Computed values

crystal, system, method, remark, result
substitutional I at a top-layer Al site of the Al/Ni-terminated NiAl(110) surface, iodine relaxes away from the ideal site, r2SCAN+rVV10 on rescaled rev-vdW-DF2 geometries, "the same calculation in rev-vdW-DF2 missed its lab check on pure metals; metastable, as the impurity lies lower away from the site", "reaction energy for substituting I for Al, consuming HI(g) and yielding ½ H2(g) and Al(s) 0.63 eV; seg. energy (ref. like site at depth 4.2 Å, negative favors this site) -4.54 eV"
Nb in place of one Si atom in the top plane of the Si-terminated CoSi2(111) surface, Nb relaxes off the site, rev-vdW-DF2, this method missed its lab check on pure metals; the thin clean slab is slightly more stable with its upper planes slid, "substitution energy of Nb for Si relative to bulk Nb and bulk Si 0.87 eV; seg. energy (ref. like site at depth 6.1 Å, negative favors this site) 0.43 eV"